Simulation summary

With DFT (PBE), we obtain for GeSi₅N₈ [Pm] a shortest Ge–X distance (X in the first shell) of 1.811 Å and a longest center-to-vertex distance in the Ge coordination polyhedron of 1.846 Å.